compound; symmetry; system; method; a [Å]; c [Å]; crystal density [g/cm³]; average nearest-neighbor distance ⟨dNN⟩ [Å]; shortest Fe–neighbor distance in the first coordination shell [Å]; maximum distance from Fe to its first-shell neighbors [Å]
Co2PdFe; I4/mmm; (001)-plane biaxial strain: -2.4%; DFT (r2SCAN); 3.574; 7.556; 9.642; 2.527; 2.527; 2.600